According to transition-state theory on r2SCAN+rVV10, the reaction C8H20NSi* + H2O → SiMe2(nBu)(NMe2) + OH* at a full inhibitor layer of butyl(dimethylamino)dimethylsilane (bound by SiMe2(nBu)(NMe2) → SiC8H20N* + ½ H2; 1.3 per nm²) on bare Cu(111) (1.48 nm² cell, gas at 10 Pa) (remark: this method missed its lab check on layers' densities and losses) has a log10 of the net turnover frequency in s⁻¹ at 150 °C, neglecting competing reactions of -7.2, a log10 of the net turnover frequency in s⁻¹ at 250 °C, neglecting competing reactions of -5.6, a log10 of the net turnover frequency in s⁻¹ at 350 °C, neglecting competing reactions of -4.5 and a log10 of the net turnover frequency in s⁻¹ at 450 °C, neglecting competing reactions of -3.7.
According to transition-state theory on rev-vdW-DF2//r2SCAN+rVV10, the reaction Ru(EtCp)(NC4H4) → Ru(EtCp)* + NC4H4* (Ru(EtCp)(NC4H4) = (ethylcyclopentadienyl)(pyrrolyl)ruthenium) at a full inhibitor layer of butanethiol (bound by BuSH → C4H9S* + ½ H2; 5.6 per nm²) on TiN(100) (clean surface) (1.78 nm² slab cell, gas phase at 10 Pa) (remark: not checked against measurements; from a constrained structure, not a true saddle; its electronic state is in doubt; the final products' energy is unknown; the inhibitors move aside, over an unknown barrier; the reference layer relaxed to a lower form; with estimated vibrations) has a log10 of the net turnover frequency in s⁻¹ at 150 °C, neglecting competing reactions of -82.0, a log10 of the net turnover frequency in s⁻¹ at 250 °C, neglecting competing reactions of -66.6 and a log10 of the net turnover frequency in s⁻¹ at 350 °C, neglecting competing reactions of -56.1.